DFT results

Crystal	System	Functional	Remark	Energy of the transition state relative to the gas-phase reactant [eV]
reaction Ru(EtCp)2* → Ru(cyclo[C(CHCH3)CHCHCHCH])(EtCp)* + H* on Ru(0001) precovered with 0.6 (EtCp) per nm²	1.59 nm² cell	rev-vdW-DF2	this method missed its lab check on clean surfaces' barriers; any barrier to entering the layer is left out	-0.79
surface reaction C2H4_ads → CH2CH_ads + H_ads on Rh(111) with 4.0 × 10¹⁴ cm⁻² of preadsorbed C	1.01 nm² cell	RPBE//rev-vdW-DF2	any barrier to entering the layer is left out	0.43
reaction Al(C2H5)2(EtCp)* → Al(C2H5)2* + (EtCp)* on Al/Ni-terminated NiAl(110)	-	rev-vdW-DF2	this method missed its lab check; only an estimate, as no saddle converged	-1.03
reaction Mo((CH3)3CN)2(N(CH3)2)2* → Mo((CH3)3CN)2(CH3NCH2)(N(CH3)2)* + H* on Mo(110) precovered with 9.1 NH per nm²	1.75 nm² cell	optB88-vdW//rev-vdW-DF2	the same calculation in rev-vdW-DF2 missed its lab check on clean surfaces' barriers; the layer rearranges into a higher form than its reference, and a lower one may exist	-0.24
BHF2* → BHF* + F* on Ir(111)	-	r2SCAN+rVV10//rev-vdW-DF2	the same calculation in rev-vdW-DF2 missed its lab check; the path may rise further; only an estimate, as no saddle converged; a reactant or product has no intact minimum; further bonds break past the saddle	-0.27
H loss from SiH2Cl2* to form SiHCl2* and H* on the Si-terminated (111) facet of C54-type TiSi2 already bearing 10.3 Cl adatoms per nm²	1.36 nm² cell	optB88-vdW//rev-vdW-DF2	the same calculation in rev-vdW-DF2 missed its lab check on clean surfaces' barriers; the layer has a lower arrangement that the search missed; the surface itself rearranges; counts from the reactant's rearranged layer; the top may be too high, as its layer is in a higher form than the reactant's; may include a further rebuilding of the surface	1.18
the reaction Al(hfac)(CH3)2* → Al(hfac)(CH3)* + CH3* on Cu(111)	hfac: hexafluoroacetylacetonate	RPBE//rev-vdW-DF2	-	2.27
cleavage of bromine from surface-bound SiBr2Cl2, with SiBrCl2 and Br both staying adsorbed, on tetragonal WSi2(112) terminated by silicon	-	RPBE//rev-vdW-DF2	-	0.84
bond scission in SiCl3I* yielding SiCl3* + I* on Si-terminated HfSi(210) (axes chosen so that b < c < a)	-	optB88-vdW//rev-vdW-DF2	the same calculation in rev-vdW-DF2 missed its lab check; the barrier may be too low, as DFT didn't follow the whole path; it probably has a faster way to split	-2.10
reaction Si2H6* → 2 SiH3* on Si-terminated tetragonal MoSi2(112) precovered with 7.3 O per nm²	1.24 nm² cell	RPBE//rev-vdW-DF2	the layer has a lower arrangement that the search missed; the surface itself rearranges; counts from the reactant's rearranged layer; may include a further rebuilding of the surface; any barrier to entering the layer is left out; DFT didn't follow the whole path	0.77
reaction Cu(dmap)2* → Cu(dmap)* + dmap* on Al-terminated θ-CuAl2(001) precovered with 3.8 CH3 per nm²	1.83 nm² cell, dmap: 1-dimethylamino-2-propoxide	RPBE//rev-vdW-DF2	the saddle has no imaginary mode on a rigid slab; the surface itself rearranges; the layer rearranges into a higher form than its reference, and a lower one may exist; the search may have missed a lower arrangement of the layer	-1.46
the reaction SiBrCl3* → SiCl3* + Br* on Si-terminated Mo3Si(110)	-	RPBE//rev-vdW-DF2	DFT didn't follow the whole path	0.78
reaction AlH2(acac)* → AlH(acac)* + H* on Al/Ir-terminated IrAl(110)	acac: acetylacetonate	rev-vdW-DF2	this method missed its lab check	-3.52
reaction Al(CH3CH(CH2)CH3)3* → Al(CH3CH(CH2)CH3)2* + CH3CH(CH2)CH3* on Al-terminated RuAl(100)	-	RPBE//rev-vdW-DF2	-	0.55
bond-breaking step that turns adsorbed AlI3 into adsorbed AlI2 plus iodine adatom on Al/Co-terminated CoAl(110)	-	RPBE//rev-vdW-DF2	it probably has a faster way to split	-1.98
reaction Si2H6* → SiH3SiH2* + H* on Si-terminated ZrSi2(021) (axes c < a < b)	-	rev-vdW-DF2	this method missed its lab check	-0.46
bond-breaking step that turns adsorbed SiH3Cl into adsorbed SiH2Cl plus hydrogen adatom on Co/Si-terminated CoSi2(110)	-	RPBE//rev-vdW-DF2	it probably has a faster way to split; the saddle is mainly another motion than the bond's breaking	0.21
reaction AlH2Br(a) → AlHBr(a) + H(a) on Al-terminated γ-TiAl(110)	-	RPBE//rev-vdW-DF2	-	-1.47